DFT results

At the HISS level, a Ga vacancy near the Si₃N₄ interface on both polar faces of Al₀.₂₅Ga₀.₇₅N (in Al₀.₂₅Ga₀.₇₅N, 3.2 Å from the metal-polar Al₀.₂₅Ga₀.₇₅N(0001)/Si₃N₄ interface (no. 1)) (remark: one site in one model; shallow levels aren't counted; the defect moves or rebonds away from this site; a broken-symmetry spin state) shows a preferred charge state in the p-type limit (Fermi level at the Al₀.₂₅Ga₀.₇₅N VBM) of 4 e and a stable charge state at the CBM of Al₀.₂₅Ga₀.₇₅N of -3 e.
According to r2SCAN, Ge diffusion by exchange with a vacancy in TiB₂ (titanium diboride) (space group P6/mmm) (substitutional on the Ti site, paired with V_Ti) has a Q_Bader(Ge), lowest-energy state of 0.46 e, a m_Ge, lowest-energy state of 0 μ_B, a relaxation volume in the lowest-energy state of 3.7 Å3, a shortest Ge–B interatomic distance in the most stable configuration of 2.00 Å and a shortest Ge–Ti interatomic distance in the most stable configuration of 2.59 Å.
At the rev-vdW-DF2 level, the reaction Hf(CH3)2Cp2* + H* → Hf(CH3)Cp2* + CH4* on Hf/N-terminated HfN(100) (remark: this method missed its lab check; an adsorbed state has a lower form, perhaps behind a barrier; further bonds break past the saddle) shows a barrier height from the separately adsorbed reactants of 1.83 eV.
At the r2SCAN+rVV10 level, one He atom on free-standing graphene with a divacancy rebuilt as three pentagons and three heptagons shows a zero-point contribution to the permeation TS energy with respect to the isolated gas-phase species of 0.172 eV.
At the PBE0-D3(BJ)/SMD//B3LYP-D4 level, NH₄⁺-assisted cleavage by F⁻ of the Si–Ge bond in a SiH(GeH₃)(OH)-GeH₃ cluster representing SiGe in water (microsolvated by 3 additional H2O, c(preassociated etchant) = 1 mol/L, associative path) (remark: this method missed its lab check; no saddle was found, so a constrained structure stands in for it) shows a relative Gibbs energy of TS1 (Si-F formation, 25 °C, separated reactants taken as zero) of 35.9 kJ mol⁻¹.
At the r2SCAN level, an O atom (bonded to 1 Ga and 2 Zn at 1.82 to 1.94 Å) (the lower in coupling of 2 such) in amorphous gallium zinc oxide with an atomic Ga:Zn ratio of 1:1 (defect-free, melt-quenched sample 5) (remark: such values missed their lab check; a learned potential made the glass) shows a ¹⁷O quadrupole coupling constant (C_Q) of 5.03 MHz and an asymmetry parameter η of the electric field gradient tensor of 0.15.
According to r2SCAN, a Ga atom (bonded to 4 O; 3.65 Å from the defect) at interstitial H (charge -1; as H on metal; nearest metals Ga at 1.6 Å, In at 2.3 Å, Ga at 3.0 Å, In at 3.1 Å and Ga at 3.2 Å) in amorphous In-Ga oxide (In:Ga = 1:5) (remark: such values missed their lab check; a learned potential made the glass; usually not the lowest form at this charge) has a gallium-71 quadrupolar coupling C_Q of -18.2 MHz and an asymmetry parameter η of the electric field gradient tensor of 0.64.
At the HSE06+D3(BJ) level, S on O's site near the interface of amorphous Al2O3 on monolayer MoS2 (1.4 Å into the amorphous Al2O3 from interface 1, at a site bonded to 3 Al, Fermi level at the VBM of monolayer MoS2, against orthorhombic S8 and O2 molecules) (remark: one site in one model; not converged with the cell's size; not checked against measurements) shows an E_form(q = 0) of 3.04 eV.